Calculated properties

* Co2B (space group I4/mcm), Zr substituting for Co, 1 in 16: r2SCAN meta-GGA density of states within about 0.4 eV of the Fermi level 0.638 states/eV per atom, spin polarisation near the Fermi level -50.53 %, net spin moment of the cell 17.02 μB, largest spin moment on one atom 1.637 μB
* Ag2In2GeO6 (space group C2/m): SevenNet-0 (machine-learned potential) (remark: without LO-TO splitting) highest zone-center phonon frequency 564 cm⁻¹
* Sc4SbS3 (space group P63/mmc, no. 194), neutral Sb on the Sc site (next to 3 S and 3 Sb), 48-atom supercell, referenced to the pure elements: HSE06 hybrid DFT (remark: doubtful: it includes the strain energy of another functional's geometry) formation energy 3.09 eV
* Yb2O2Se (space group P-3m1): HSE06 hybrid DFT (remark: doubtful: two programs disagree under PBEsol; 4f levels left out) theoretical band gap 3.03 eV
* lanthanum bromide, (0001)-oriented film, about 11 Å thick, with iodine in place of the outermost bromine: DFT-LDA electron affinity 3.78 eV
* IrTe5 (space group C2/m), (010) surface, 4.1 Å film: MS1 work function 4.40 eV
* (1 1 0) Ti6C3N2 surface (space group C2/m, no. 12), 13.0 Å thin film: HSE06 hybrid DFT density of states within about 0.2 eV of the Fermi level 0.309 states/eV per atom
* Al2S2Se (space group C2/m, no. 12): r²SCAN+D4 mean electron effective mass 0.64 electron masses
* InSnBr3 (indium tin bromide) (space group R3c, no. 161), (11-20)-oriented surface, 8.0 Å thin film: HISS electron affinity 3.13 eV
* Al3In4As6Sb (space group Cm, no. 8), Pb-for-In substitution (site 1 of 4), site fraction 1/12: r2SCAN meta-GGA substitution energy 1.50 eV
* TiSnNbS6 (space group Cm): r²SCAN+D3(BJ)+SOC density of states within about 0.4 eV of the Fermi level 0.346 states/eV per atom
* rock-salt scandium monoselenide: HSE06 hybrid DFT density of states within about 0.2 eV of the Fermi level 0.491 states/eV per atom, mean Fermi velocity 8.244 10⁵ m/s
* MoNbS2Se2 (space group C2/m, no. 12), isolated sheet, 2-layer slab: r²SCAN+D3(BJ) mean distance to the nearest neighbour 2.458 Å, height between the outermost atoms 9.745 Å, mean spacing of the layers 6.289 Å
* Zr4CoAg intermetallic (space group P4/mcc, no. 124): HSE06 hybrid DFT theoretical band gap 0.00 eV
* YAu8Al2 intermetallic (space group C2/m, no. 12), (1 1 0)-oriented surface, 8.1 Å thin film: DFT (PBEsol) density of states within about 0.2 eV of the Fermi level 0.321 states/eV per atom
* LiScI4 (lithium scandium iodide) (space group C2/m, no. 12), isolated sheet, 1 monolayer: HSE06+D3 cleavage energy 0.13 J/m²
* CoCuInBi intermetallic (space group Pmc21, no. 26), (1 1 0)-oriented surface, 6.4 Å thin film: WC net magnetic moment 0.26 μB per atom
* BaLa3In2 intermetallic (space group Pmc21, no. 26): r2SCAN meta-GGA density of states within about 0.4 eV of the Fermi level 0.962 states/eV per atom
* FeOCl-type zirconium nitride chloride, isolated sheet, 2-layer slab: rVV10 mean electron effective mass 0.37 electron masses
* dhcp silver, substitutional Fe impurity (site 1 of 2), site fraction 1/36: r2SCAN meta-GGA (remark: doubtful) net spin moment of the cell 2.737 μB
* Cd4Zn6SeS3Te6 (space group Cm): r2SCAN meta-GGA density 5.364 g/cm³, mean distance to the nearest neighbour 2.551 Å, lattice constant a 35.07 Å, lattice constant b 4.271 Å, lattice constant c 7.388 Å, β of the conventional cell 94.07 °
* Zn2CdHgAs8 (zinc cadmium mercury arsenide) (space group C222, no. 21): r²SCAN+D3(BJ) (remark: doubtful: it includes the strain energy of another functional's geometry) formation energy -0.08 eV per atom
* CuS2 (space group R-3m), (11-20) surface, 12.7 Å film: r2SCAN meta-GGA density of states within about 0.2 eV of the Fermi level 0.457 states/eV per atom
* chalcopyrite zinc tin arsenide (space group I-42d, no. 122), Te-for-Zn substitution, site fraction 1/8: WC (remark: doubtful: it includes the strain energy of another functional's geometry) substitution energy 2.73 eV
* Hf3Co intermetallic (space group Cmcm, no. 63), neutral Co-site vacancy, in the cobalt-rich limit, using a cell of 24 atoms: MACE-MPA-0 (machine-learned potential) formation energy 1.69 eV
* Ti4MoSi3 (titanium molybdenum silicide) (space group Cmmm, no. 65), neutral Si on the Mo site, 32-site supercell: DFT (PBEsol) density of states within about 0.4 eV of the Fermi level 0.770 states/eV per atom
* Sc4SeS3 (space group Cmmm): DFT (PBEsol) density of states within about 0.4 eV of the Fermi level 0.481 states/eV per atom
* TiV2 intermetallic (space group I4/mmm, no. 139): HSE06 hybrid DFT (remark: doubtful: it includes the strain energy of another functional's geometry) formation energy 0.04 eV per atom
* Ni3Pt4In intermetallic (space group Pmmm, no. 47): r2SCAN meta-GGA lattice constant a 3.695 Å, lattice constant b 3.931 Å, lattice constant c 7.814 Å, density 15.67 g/cm³, mean distance to the nearest neighbour 2.633 Å, mean distance from Ni to its 12 nearest neighbours 2.703 Å
* Nb2Rh3Zn intermetallic (space group P4/mmm, no. 123): DFT-LDA (remark: doubtful: it includes the strain energy of another functional's geometry) formation energy -0.43 eV per atom
* (1 0 0) lanthanum cobalt oxyphosphide surface (space group P4/nmm, no. 129), 5.8 Å thin film: vdW-DF-C09 (remark: doubtful: it includes the strain energy of another functional's geometry) surface energy 1.56 J/m²
* WRhNi6 intermetallic (space group I4/mmm, no. 139), (1 0 0)-oriented surface, 7.3 Å thin film: r2SCAN meta-GGA (remark: doubtful: it includes the strain energy of another functional's geometry) surface energy 2.57 J/m²